Computed values

Calculations on K2Li14Zr3O14 (Immm) with G₀W₀@r2SCAN, before the exciton yield a one-shot GW bandgap before subtracting the exciton binding energy of 7.20 eV. Calculations on Al2GeO4(OH)2 (C2/c) with G₀W₀@r2SCAN, before the exciton yield a one-shot GW bandgap before subtracting the exciton binding energy of 7.83 eV. Calculations on vaterite LuBO3 (C2/c) with G₀W₀@r2SCAN, before the exciton yield a one-shot GW bandgap before subtracting the exciton binding energy of 8.24 eV. Calculations on Cl₆InKMg₂ (#31) with G₀W₀@r2SCAN, before the exciton yield a one-shot GW bandgap before subtracting the exciton binding energy of 6.23 eV. With G₀W₀@r2SCAN, before the exciton, we obtain for CuLiO (#139) a one-shot GW bandgap before subtracting the exciton binding energy of 1.84 eV. Calculations on AlHNa₂O₉Si₃ (#2) with G₀W₀@r2SCAN, before the exciton yield a one-shot GW bandgap before subtracting the exciton binding energy of 8.39 eV. Calculations on Cs3PO3S (P21/m) with G₀W₀@r2SCAN, before the exciton yield a one-shot GW bandgap before subtracting the exciton binding energy of 6.29 eV. Calculations on celestine (SrSO4) (Pnma) with G₀W₀@r2SCAN, before the exciton yield a one-shot GW bandgap before subtracting the exciton binding energy of 9.64 eV. With G₀W₀@r2SCAN, before the exciton, we obtain for AcCl₃ (actinium chloride) (#176) a one-shot GW bandgap before subtracting the exciton binding energy of 7.73 eV. Calculations on Ac₂Rb₂S₃Se (#160) with G₀W₀@r2SCAN, before the exciton yield a one-shot GW bandgap before subtracting the exciton binding energy of 4.22 eV. Calculations on BaSe (barium selenide) (#63) with G₀W₀@r2SCAN, before the exciton yield a one-shot GW bandgap before subtracting the exciton binding energy of 3.17 eV. With G₀W₀@r2SCAN, before the exciton, we obtain for Ba₃I₃Sb (#221) a one-shot GW bandgap before subtracting the exciton binding energy of 1.97 eV. Calculations on Na2BaSe2 (P-3m1) with G₀W₀@r2SCAN, before the exciton yield a one-shot GW bandgap before subtracting the exciton binding energy of 4.36 eV. With G₀W₀@r2SCAN, before the exciton, we obtain for orthorhombic perovskite sodium magnesium hydride a one-shot GW bandgap before subtracting the exciton binding energy of 6.19 eV. With G₀W₀@r2SCAN, before the exciton, we obtain for KLiS (#129) a one-shot GW bandgap before subtracting the exciton binding energy of 5.27 eV. Calculations on perovskite cesium calcium hydride with G₀W₀@r2SCAN, before the exciton yield a one-shot GW bandgap before subtracting the exciton binding energy of 5.90 eV. Calculations on Cl₆SnZr (#163) with G₀W₀@r2SCAN, before the exciton yield a one-shot GW bandgap before subtracting the exciton binding energy of 4.72 eV. With G₀W₀@r2SCAN, before the exciton, we obtain for β-NaFeO2-type lithium thiogallate a one-shot GW bandgap before subtracting the exciton binding energy of 4.91 eV. Calculations on Cl₄ORb₂Se (#63) with G₀W₀@r2SCAN, before the exciton yield a one-shot GW bandgap before subtracting the exciton binding energy of 5.36 eV. Calculations on B1 strontium oxide with G₀W₀@r2SCAN, before the exciton yield a one-shot GW bandgap before subtracting the exciton binding energy of 5.61 eV.